First-principles data

Q: What does r2SCAN, for the best-conducting or the mean polarisation give for intermetallic Sc11Mg9Rh4 in No. 65?
A: The energy ħω_pl of the lowest plasma resonance (highest-conductivity or mean polarisation) is 12.12 eV.